Computed values

Mg4 Pt3 Rh1 (space group I4/mmm) by r²SCAN → ε′(633 nm) -12, absorptive part ε2 of the complex permittivity for 633 nm light 19
C12H13BrO2 (space group C2) by r2SCAN+rVV10 → electron effective mass mn* (density of states) 3.4 m₀, effective density of states for electrons at T = 300 K 1.6e+20 cm^-3, energy offset of the second conduction band from the first 0.20 eV, m*_DOS,h 20 m₀, effective density of states for holes at T = 300 K 2.2e+21 cm^-3, valence-band separation Ev1 − Ev2 0.00 eV
Ag1 Cu4 In1 (space group F-43m) by r²SCAN (remark: metallic, and in good metals electrons carry most of the heat) → electronic contribution to the thermal conductivity at 300 K (Wiedemann–Franz law) 92 W m⁻¹ K⁻¹, B/G 3.71, longitudinal sound velocity 4.24 km s⁻¹, transverse sound velocity 1.89 km s⁻¹, mean sound speed 2.13 km s⁻¹, TD 263 K, minimum lattice thermal conductivity κ_min 0.77 W m⁻¹ K⁻¹
Ir4 Ti3 Zn1 (space group Pmma) by r²SCAN → ρλ figure of merit along the worst transport axis 34.9 ×10⁻¹⁶ Ω m²